Calculations on Ti at the Σ11(113)[1-10] STGB in bcc Mo (1.01 solute atoms/nm²) with PBEsol (remark: the same calculation in r2SCAN missed its lab check) yield a segregation energy from its most stable site in bulk Mo (negative if bound) (most stable site) of -0.20 eV.